crystal, space group, case, theory, result, experimental value
ordered IrSbTe0.25S0.75, R3, -, MS-B86bl, onset of strong absorption (10 per μm) 1.775 eV; reflectance at 589 nm 48.78 %; refractive index at 589 nm 5.320; extinction coefficient at 589 nm 1.266; refractive index at 193 nm 1.784; extinction coefficient at 193 nm 2.619, -
CuAu-ordered CuInS2, P-4m2, -0.5% uniaxial strain along [110], DFT (r2SCAN), onset of strong absorption (10 per μm) 1.936 eV; reflectance at 589 nm 26.18 %; refractive index at 589 nm 2.930; extinction coefficient at 589 nm 0.658; refractive index at 193 nm 2.130; extinction coefficient at 193 nm 2.017, "unstrained CuInS2 (chalcopyrite, I-42d): refractive index = 2.6"
4H-Ge, -, -, r2SCANh, onset of strong absorption (10 per μm) 2.182 eV; reflectance at 589 nm 41.24 %; refractive index at 589 nm 4.556; extinction coefficient at 589 nm 0.383; refractive index at 193 nm 1.302; extinction coefficient at 193 nm 2.976, "Ge (diamond, Fd-3m): refractive index = 4 (300 K)"
KCN, Cc, at 1.5 GPa, hybrid DFT (HSE06), onset of strong absorption (10 per μm) 7.577 eV; reflectance at 589 nm 4.444 %; refractive index at 589 nm 1.534; extinction coefficient at 589 nm 0.000; refractive index at 193 nm 1.736; extinction coefficient at 193 nm 0.000, "KCN (cubic, Fm-3m) at ambient pressure: refractive index = 1.41 (at 589 nm)"
Pb2HgO2Cl2, C2/m, +1.2% biaxial strain in the (010) plane, rev-vdW-DF2, onset of strong absorption (10 per μm) 3.097 eV; reflectance at 589 nm 19.76 %; refractive index at 589 nm 2.600; extinction coefficient at 589 nm 0.000; refractive index at 193 nm 2.194; extinction coefficient at 193 nm 1.655, -
Fr2NaLiSe2, P-4m2, -, hybrid DFT (HSE06), onset of strong absorption (10 per μm) 3.889 eV; reflectance at 589 nm 13.11 %; refractive index at 589 nm 2.135; extinction coefficient at 589 nm 0.000; refractive index at 193 nm 1.698; extinction coefficient at 193 nm 1.491, -
hexagonal SrNiO3, -, at 3 GPa, hybrid DFT (HSE06), onset of strong absorption (10 per μm) 3.491 eV; reflectance at 589 nm 18.69 %; refractive index at 589 nm 2.523; extinction coefficient at 589 nm 0.000; refractive index at 193 nm 1.273; extinction coefficient at 193 nm 1.219, -
Ba3ZnSe4, R-3c, -0.8% uniaxial strain along [0001], DFT (PBEsol), onset of strong absorption (10 per μm) 2.571 eV; reflectance at 589 nm 23.86 %; refractive index at 589 nm 2.909; extinction coefficient at 589 nm 0.052; refractive index at 193 nm 1.568; extinction coefficient at 193 nm 2.181, -
CaGaNO, Pca21, -, hybrid DFT (HSE06), onset of strong absorption (10 per μm) 4.859 eV; refractive index at 589 nm 2.038; refractive index at 193 nm 2.415; extinction coefficient at 193 nm 0.609, -
CsInBiH, P3m1, -1% biaxial strain in the (0001) plane, DFT (PBEsol), onset of strong absorption (10 per μm) 1.568 eV; reflectance at 589 nm 37.58 %; refractive index at 589 nm 3.842; extinction coefficient at 589 nm 1.084; refractive index at 193 nm 0.600; extinction coefficient at 193 nm 1.425, -
CaLa2ZrO6, R-3, -, hybrid DFT (HSE06), onset of strong absorption (10 per μm) 6.421 eV; reflectance at 589 nm 10.78 %; refractive index at 589 nm 1.977; extinction coefficient at 589 nm 0.000; refractive index at 193 nm 2.734; extinction coefficient at 193 nm 0.147, -
NiN4H6O4, C2/m, at 2 GPa, r2SCAN+rVV10, onset of strong absorption (10 per μm) 2.615 eV; reflectance at 589 nm 14.71 %; refractive index at 589 nm 2.235; extinction coefficient at 589 nm 0.128; refractive index at 193 nm 0.614; extinction coefficient at 193 nm 0.920, -
Y3GaO6, Cmc21, at 10 GPa, HLE17, onset of strong absorption (10 per μm) 5.810 eV; reflectance at 589 nm 10.06 %; refractive index at 589 nm 1.929; extinction coefficient at 589 nm 0.000; refractive index at 193 nm 2.548; extinction coefficient at 193 nm 0.400, -
Al2F3, C2/m, on the lattice of In2F3, DFT (r2SCAN), onset of strong absorption (10 per μm) 1.120 eV; reflectance at 589 nm 10.05 %; refractive index at 589 nm 1.241; extinction coefficient at 589 nm 0.705; refractive index at 193 nm 1.367; extinction coefficient at 193 nm 1.085, -
CsKTeF6, P312, -, DD-RSH-CAM, onset of strong absorption (10 per μm) 8.496 eV; reflectance at 589 nm 2.755 %; refractive index at 589 nm 1.398; extinction coefficient at 589 nm 0.000; refractive index at 193 nm 1.509; extinction coefficient at 193 nm 0.000, -
ZnO, P3m1, "+2.4% uniaxial strain along [11-20], other dimensions held", DFT (PBEsol), onset of strong absorption (10 per μm) 2.470 eV; reflectance at 589 nm 14.08 %; refractive index at 589 nm 2.095; extinction coefficient at 589 nm 0.418; refractive index at 193 nm 2.031; extinction coefficient at 193 nm 0.638, "unstrained ZnO (wurtzite, P63mc): refractive index = 2.008 (one of two listed values)"
LaHfSbO6, P312, -, LAK, onset of strong absorption (10 per μm) 5.157 eV; reflectance at 589 nm 10.40 %; refractive index at 589 nm 1.952; extinction coefficient at 589 nm 0.000; refractive index at 193 nm 2.337; extinction coefficient at 193 nm 0.481, -
Sc2In2As3F3, C2, -, DFT (r2SCAN), onset of strong absorption (10 per μm) 1.578 eV; reflectance at 589 nm 37.08 %; refractive index at 589 nm 3.542; extinction coefficient at 589 nm 1.375; refractive index at 193 nm 1.352; extinction coefficient at 193 nm 1.419, -
TeSe3O8, Pm, -, DD-r2SCANH, onset of strong absorption (10 per μm) 5.988 eV; reflectance at 589 nm 11.17 %; refractive index at 589 nm 2.004; extinction coefficient at 589 nm 0.000; refractive index at 193 nm 3.105; extinction coefficient at 193 nm 0.676, -
LiICl2, P63/mmc, at 0.5 GPa, TASK, onset of strong absorption (10 per μm) 4.173 eV; reflectance at 589 nm 10.85 %; refractive index at 589 nm 1.983; extinction coefficient at 589 nm 0.009; refractive index at 193 nm 1.080; extinction coefficient at 193 nm 0.483, -
BaZnO2, P4/nmm, -, mTASK, onset of strong absorption (10 per μm) 5.126 eV; reflectance at 589 nm 9.632 %; refractive index at 589 nm 1.900; extinction coefficient at 589 nm 0.000; refractive index at 193 nm 2.210; extinction coefficient at 193 nm 0.334, -
antifluorite Mg2Ge, -, -, DFT (r2SCAN), onset of strong absorption (10 per μm) 2.244 eV; reflectance at 589 nm 44.43 %; refractive index at 589 nm 4.992; extinction coefficient at 589 nm 0.169; refractive index at 193 nm 0.588; extinction coefficient at 193 nm 2.230, "refractive index = 3.9 (at 550 nm, approximate value)"
TiSn2S2Se4, P3m1, at 3 GPa, mBEEF, onset of strong absorption (10 per μm) 1.477 eV; reflectance at 589 nm 31.71 %; refractive index at 589 nm 3.298; extinction coefficient at 589 nm 0.919; refractive index at 193 nm 2.190; extinction coefficient at 193 nm 2.275, -
HfS2, P-6m2, -, GW (G0W0@r2SCAN), onset of strong absorption (10 per μm) 2.260 eV; reflectance at 589 nm 27.31 %; refractive index at 193 nm 3.048; extinction coefficient at 193 nm 1.315, HfS2 (P-3m1): refractive index = 2.49
anorpiment (As2S3), -, -, HSE06+D3(BJ), onset of strong absorption (10 per μm) 3.317 eV; reflectance at 589 nm 21.63 %; refractive index at 589 nm 2.739; extinction coefficient at 589 nm 0.000; refractive index at 193 nm 2.332; extinction coefficient at 193 nm 1.885, As2S3 (amorphous): refractive index = 2.4 (infrared)
SbP3, R3, -, OFR2, onset of strong absorption (10 per μm) 1.052 eV; reflectance at 589 nm 55.56 %; refractive index at 589 nm 3.757; extinction coefficient at 589 nm 3.345; refractive index at 193 nm 1.207; extinction coefficient at 193 nm 2.467, -
MgCu2SiTe3S, Pc, -, M06-SX, onset of strong absorption (10 per μm) 2.840 eV; reflectance at 589 nm 26.06 %; refractive index at 589 nm 3.085; extinction coefficient at 589 nm 0.014; refractive index at 193 nm 2.357; extinction coefficient at 193 nm 2.049, -
SnGe2Br6, C2/m, -, rSCAN, onset of strong absorption (10 per μm) 3.268 eV; reflectance at 589 nm 20.78 %; refractive index at 589 nm 2.676; extinction coefficient at 589 nm 0.000; refractive index at 193 nm 1.270; extinction coefficient at 193 nm 2.284, -
ordered K0.5Rb0.5UO3, Fm-3m, +3% uniaxial strain along [111], DFT (r2SCAN), onset of strong absorption (10 per μm) 3.502 eV; reflectance at 589 nm 14.81 %; refractive index at 589 nm 2.252; extinction coefficient at 589 nm 0.006; refractive index at 193 nm 1.742; extinction coefficient at 193 nm 1.287, -
C2N2O, Cmce, -, rVV10, onset of strong absorption (10 per μm) 6.126 eV; reflectance at 589 nm 6.413 %; refractive index at 589 nm 1.678; extinction coefficient at 589 nm 0.000; refractive index at 193 nm 2.601; extinction coefficient at 193 nm 0.383, -
Al6NP4As, P3m1, -, optB86b-vdW, onset of strong absorption (10 per μm) 3.295 eV; reflectance at 589 nm 27.95 %; refractive index at 589 nm 3.237; extinction coefficient at 589 nm 0.133; refractive index at 193 nm 1.558; extinction coefficient at 193 nm 2.695, -
Cd5ZnSTe5, Pmm2, -, hybrid DFT (HSE06), onset of strong absorption (10 per μm) 2.957 eV; reflectance at 589 nm 22.98 %; refractive index at 589 nm 2.820; extinction coefficient at 589 nm 0.233; refractive index at 193 nm 1.848; extinction coefficient at 193 nm 1.906, -